PBEsol+D3 gives the point defect Mg_Li in lithium aluminum oxide (P4_12_12, No. 92) (12.5% Mg) a theoretical widest band gap in the vicinity of the Fermi level of 4.192 eV and a theoretical E_gap (HOMO-LUMO) of 0.000 eV.
PET-MAD-S 1.6 (machine-learned potential) gives P substituting for Ge (site 1 of 2) in 4H-Ge (P63/mmc) (1 in 32) an energy of substitution of 0.46 eV.
PBEsol gives ZnSiN2 (R3m) (remark: without LO-TO splitting) a top zone-centre optical mode of 999 1/cm.
PBE predicts that a (110)-oriented surface of quicklime (5.1 Å film) has an electron affinity χ of 1.91 eV. Experimentally, CaO (Fm-3m) has an electron affinity of 0.8 eV (approximate).
r2SCAN predicts that the point defect W_Hf (3-fold site) in eta-Hf3N2 (R-3m, No. 166) (1 in 21) has an average DOS within approximately ±0.4 eV of the Fermi level of 0.287 states/eV per atom.
LAK gives ordered Ta0.5Nb0.5TiO4 (Pmmm, No. 47) (remark: doubtful: it includes the strain energy of another functional's geometry) an energy of mixing ΔE_mix (reference states: TaNb3O8 and TaTi3O8, both in space group Pmmm) of -18.48 meV/atom.
HSEsol gives the (11-20) surface of Ga3As2Sb (P3m1) (4.1 Å film) an electron affinity χ of 3.61 eV.
PET-OMAD-S (machine-learned potential) gives the (001) surface of Ta2NbSi6 (C222) (19.8 Å film) a surface energy per unit area of 2.29 J m⁻².
revTPSS predicts that P substituting for S (site 1 of 3) in Cu2SnS3 (Cc) (16.7% P) has a theoretical E_gap (HOMO-LUMO) of 0.000 eV.
r²SCAN+rVV10 predicts that a (10-10)-oriented surface of hcp cadmium metal (10.2 Å film) (remark: doubtful) has an average DOS within approximately ±0.2 eV of the Fermi level of 0.320 states/eV per atom.
SevenNet-l3i5 (machine-learned potential) gives Te substituting for Sb in GaAlAsSb (Pmm2) (under -3% of biaxial strain in the (001) plane ({001} on the underlying tetragonal axes), 1 in 8) an energy of substitution of -0.36 eV.
PBE gives Fe3Ni2 (Fmmm, No. 69) an a-axis lattice constant of 3.117 Å, a b lattice parameter of 3.822 Å, a c-axis lattice parameter of 19.17 Å, a D_calc of 8.289 g/cm³, a mean nearest-neighbor separation of 2.442 Å and a minimum nearest-neighbour distance of 2.430 Å.